First-principles data

trigonal SnS$_{2}$(0001) grown on trigonal SrMg$_{2}$N$_{2}$(0001)
functional: r²SCAN+rVV10 with HSE06 band edges
ΔE$_{v}$ (film relative to the substrate): -1.63 eV
ΔE$_{c}$ (film relative to the substrate): -2.30 eV

monoclinic In$_{2}$Ge$_{2}$O$_{7}$(111) contacted by β′-TaRu(110)
functional: r²SCAN+rVV10 with HSE06 band edges
remark: this method failed a lab check: a barrier's change between two metals on one substrate
electron barrier height: -0.123 eV
hole barrier height: 4.00 eV